Computed values

Q: What does dielectric-dependent range-separated hybrid r²SCAN give for Y on B's site in free-standing monolayer h-BN?
A: The charge state with the lowest formation energy at midgap EF is 0.00 e, the most positive thermodynamically stable charge is 1 e and the lowest accessible stable charge state q is -1 e.

Q: What does r²SCAN+rVV10 give for Nb on Mo's site beside C on S's site in free-standing monolayer 2H-MoS2?
A: The charge state with the lowest formation energy at midgap EF is -1 e.